{"compound": "gas-phase reaction IrCp(CO)2 → Ir(CO)2 + Cp", "method": "ωB97M(2)//PBE0-D3(BJ)", "remark": "not checked against measurements; far from the other functionals; spin-orbit coupling is treated only roughly", "reaction enthalpy at 298 K [kJ/mol]": 431.5}
{"compound": "gas-phase reaction Al(C2H5)2F → Al(C2H5)2 + F", "method": "CCSD(T)//PBE0-D3(BJ)", "remark": "not checked against measurements", "reaction enthalpy at 298 K [kJ/mol]": 669.4}
{"compound": "gas-phase reaction Hf(NEt2)4 + HF → HfF(NEt2)3 + HNEt2", "method": "ωB97M(2)//PBE0-D3(BJ)", "remark": "not checked against measurements", "reaction enthalpy at 298 K [kJ/mol]": -124.5}
{"compound": "gas-phase reaction Zn(C2H5)Cl → ZnCl + C2H5", "method": "optB88-vdW//PBE0-D3(BJ)", "remark": "not checked against measurements", "reaction enthalpy at 298 K [kJ/mol]": 271.8}
{"compound": "the gas-phase reaction Zr(CH3O)(MeCp)2(CH3) → Zr(CH3O)(MeCp)(CH3) + MeCp", "method": "RPBE//PBE0-D3(BJ)", "remark": "not checked against measurements", "reaction enthalpy at 298 K [kJ/mol]": 281.0}
{"compound": "the gas-phase reaction MoOF4 + Si(NH2)4 → MoO(NH2)F3 + SiF(NH2)3", "system": "second reactant: a molecular model of an amino group; surface modeled: silicon nitride", "method": "PW6B95-D3(BJ)//ωB97X-D3(BJ)", "remark": "not checked against measurements", "reaction enthalpy at 298 K [kJ/mol]": -50.1}
{"compound": "gas-phase reaction Al(Me-amd)(CH3)2 → Al(Me-amd)(CH3) + CH3", "system": "Me-amd: N,N'-dimethylacetamidinate", "method": "r2SCAN-D4//PBE0-D3(BJ)", "remark": "not checked against measurements", "reaction enthalpy at 298 K [kJ/mol]": 328.5}
{"compound": "gas-phase reaction CHCCHCHCHO → CHCCHCHCO + H", "method": "PBE0-D3(BJ)", "reaction enthalpy at 298 K [kJ/mol]": 323.9, "reaction entropy at 298 K and 1 bar [J/(mol K)]": 122}